Computed values

epsilon-indium(II) selenide, Ag dopant on a Se site (site 1 of 2), 1 in 16 by rVV10 (remark: doubtful: the moment doesn't fit the electron count, so bands are partly filled on this k-mesh) => total spin magnetic moment of the cell 0.803 Bohr magnetons, max. atomic spin moment m_s 0.060 Bohr magnetons
PdAu3Sn6 [P21/c], (001) surface, 14.4 Å film by BEEF-vdW => density of states within about 0.2 eV of the Fermi energy 0.423 states/eV per atom
orthorhombic HfSi₆C₇ [Imm2] by PET-OMAD-S (machine-learned potential) => E_f -0.17 eV per atom
tetragonal Zn₅Cu₄ [I4/mmm], Cd dopant on a Zn site (next to 6 Cu and 6 Zn), 1 in 15 by r2SCAN => energy of substitution 0.62 eV